Calculated properties

alpha-cristobalite SiO2 (101) surface carrying 4.9 × 10¹⁴ single silanols/cm², band of the torsion of OH bonded to Hf (mixed with the antisymmetric Zr-Cl stretch of Cl bonded to Zr; one mode per cell) at the reacting site after the step Hf-O-H* + ZrCl4 → Hf-O-ZrCl3* + HCl (earlier: HfCl4 binds at O-H and loses Cl as HCl, then H2O replaces the grafted group's Cl with OH, releasing HCl (three times)), simulation cell of 1.6 nm²
functional: DFT (PBEsol)
remark: such values missed their lab check in r2SCAN+rVV10; the product may have lower forms; less sure, as it couples to atoms that were held
harm. freq.: 337 cm⁻¹

the reaction CH3CH2OH* → CH2CH2OH* + H* on Ru(0001) precovered with 1.9 (MeCp) per nm², 1.59 nm² cell
functional: rev-vdW-DF2
length of the breaking C-H bond in the transition state: 1.52 angstrom
imaginary frequency of the transition state (magnitude, rigid slab): 961 cm⁻¹
transition-state net Bader charge of the adsorbate: -0.21 e
ZPE correction to the forward barrier: -0.16 eV

gaseous Cu(dmap), name: (1-dimethylamino-2-propoxo)copper
functional: G0W0@ωB97X-D3(BJ)//ωB97X-D3(BJ)
remark: not checked against measurements
electron binding energy of occupied level 1, numbered downward from the highest with degenerate levels taken together: 7.3 eV
electron binding energy of occupied level 2, numbered downward from the highest with degenerate levels taken together: 7.7 eV
electron binding energy of occupied level 3, numbered downward from the highest with degenerate levels taken together: 8.7 eV
electron binding energy of occupied level 4, numbered downward from the highest with degenerate levels taken together: 8.9 eV
electron binding energy of occupied level 5, numbered downward from the highest with degenerate levels taken together: 9.2 eV
electron binding energy of occupied level 6, numbered downward from the highest with degenerate levels taken together: 9.6 eV

a regular Zr-O bond near the interface of orthorhombic Hf0.5Zr0.5O2(100) on amorphous SiO2, 0.6 Å into the orthorhombic Hf0.5Zr0.5O2 from interface 1, total charge 0, reaction: Zr-O + H2O → Zr-OH + H-O
functional: HSE06 hybrid DFT
remark: one path at one site in one model; not checked against measurements
reaction energy (negative = exothermic): -0.40 eV

a bilayer of GaSe-type Ga2SeTe (Te-Ga-Ga-Se from the bottom) on GaSe-type Ga2SeTe (Se-Ga-Ga-Te from the bottom) in AbbA AbbA stacking, sites lettered from the bottom, anions in capitals
functional: rev-vdW-DF2
remark: not checked against measurements; sensitive to the choice of valence shells
E − E(AbbA BccB): 78.88 meV per unit cell
distance from the top atomic plane of the lower layer to the bottom atomic plane of the upper layer: 4.189 angstrom

interstitial Rh in amorphous ZrSiO4, net charge +2, Fermi energy at midgap, cell average over ground-state sites
functional: r2SCAN meta-GGA
remark: not checked against measurements; a learned potential made the glass
incorporation energy with respect to bulk Rh: 2.26 eV
insertion energy relative to an isolated Rh atom: -3.15 eV

hydroxylated monoclinic HfO2 (-111) facet with 2.3 terminal OH and 2.3 μ-OH groups per nm², C atom (bonded to N and 3 C; one of 2 alike) of intact adsorbed Mo(NtBu)2(NMe2)2, surface coverage 0.57 nm⁻²
functional: r2SCAN+rVV10
C–N bond length: 1.45 angstrom
minimum bond distance r_min(C–C): 1.53 angstrom
maximum C–C bond length: 1.54 angstrom
vertical distance above the highest heavy atom of the adsorbate-free surface: 2.6 angstrom

wurtzite ZnO with 8.33% Cd on the cation sublattice, (0001) film, equibiaxial strain 0%, one SQS realization, cell contents Zn44Cd4O48
functional: DFT-LDA
remark: not checked against measurements
a: 3.218 angstrom
c-axis lattice constant: 5.190 angstrom

loss of one O atom from adsorbed O3 to the Rh(111) surface, leaving O2* and O*, at an oxygen precoverage of 9.9 atoms per nm², A = 1.01 nm²
functional: optB88-vdW//rev-vdW-DF2
remark: the same calculation in rev-vdW-DF2 missed its lab check on clean surfaces' barriers; the layer rearranges into a higher form than its reference, and a lower one may exist; the saddle has no imaginary mode on a rigid slab; the search may have missed a lower arrangement of the layer
reverse activation barrier from the separately adsorbed products: 1.66 eV

diamond cubic Si (space group Fd-3m), gold-sodium pair (Au_Si–Na_i), spin-polarized, total moment 0 μB at charge state 0 and 1 μB at charge state -1, not the lowest-energy structure but a metastable one at charge state 0
functional: DD-r2SCAN
remark: the spin is unsure; a lower electronic state was found; other motions may carry the capture; the carrier changes its orbital on the way; such barriers missed their lab check, and real ones can be far lower
non-radiative hole-capture barrier by Marcus theory, starting from charge state -1: 0.48 eV

O vacancy near the interface of SiO2 on Si3N4 (model 2), 2-coordinated site (all Si) in amorphous SiO2, 2.2 Å away from interface 1
functional: HSE06 hybrid DFT
remark: one site in one model; this method missed its lab check
0/-1 CTL referenced to the VBM of amorphous SiO2: 6.85 eV
CTL (0/-1) depth below the a-SiO2 CBM: 0.62 eV

hydroxylated α-Al2O3(0001) with a bridging OH density of 15.3 nm⁻², band of the scissor of CH2 bonded to two C (one mode per cell) at the reacting site after the step O-H* + Ru(EtCp)2 → O-Ru(EtCp)* + EtCpH, simulation cell of 1.4 nm²
functional: DFT (PBEsol)
remark: not checked against measurements; the product may have lower forms
per-cell infrared absorption intensity for light polarized normal to the surface: 0.0 km/mol